First-principles data

| Compound | Symmetry | Theory | Volume [A^3/atom] |
|---|---|---|---|
| CGeSi8 | R3m | GFN1-xTB (tight binding) | 20.0 |
| PbGeSi4 | No. 156 | DFT (PBEsol) | 23.2 |